Simulation summary

[r2SCAN] Fe₈Cr (space group I4/mmm, tetragonal): real part of the dielectric function at 633 nm = -0.51, absorptive part ε_2 of the complex permittivity for 633 nm light = 26
[r2SCAN] CaMg5Sn6 (space group C2/m): real part of the dielectric function at 633 nm = 0.03, absorptive part ε_2 of the complex permittivity for 633 nm light = 24
[r2SCAN] Pt₄Ca₃Si₄ (space group Immm, orthorhombic): real part of the dielectric function at 633 nm = -7.9, absorptive part ε_2 of the complex permittivity for 633 nm light = 11
[r2SCAN] Sn₈Cu₂Pt (space group C2/m, monoclinic): real part of the dielectric function at 633 nm = -14, absorptive part ε_2 of the complex permittivity for 633 nm light = 29
[r2SCAN] Cu₂Ni₃Sc (space group P6/mmm, hexagonal): real part of the dielectric function at 633 nm = -9.7, absorptive part ε_2 of the complex permittivity for 633 nm light = 17
[r2SCAN] InCoLa₃ (space group Pm3̄m, cubic): real part of the dielectric function at 633 nm = -0.32, absorptive part ε_2 of the complex permittivity for 633 nm light = 17
[r2SCAN] Sn₄InCu (space group C2/c, monoclinic): real part of the dielectric function at 633 nm = -31, absorptive part ε_2 of the complex permittivity for 633 nm light = 27
[r2SCAN] AlAuCuZr (space group P6̄m2, hexagonal): real part of the dielectric function at 633 nm = 9.7, absorptive part ε_2 of the complex permittivity for 633 nm light = 20